First-principles data

Q: What does PBEsol on rescaled r2SCAN geometries give for interstitial B paired with Al substituting for Ru in ruthenium (space group P63/mmc) (96-site supercell, 3.56 Å apart, sharing 2 host neighbours, B beside 6 Ru) (remark: not checked against measurements; the interaction reaches far, so further shells and periodic images may matter)?
A: The binding energy (positive if they attract) is 0.082 eV.